Simulation summary

We ran r2SCAN meta-GGA on GdPt3Cd4 intermetallic (Immm) and found that its calculated energy gap is 0.0 eV.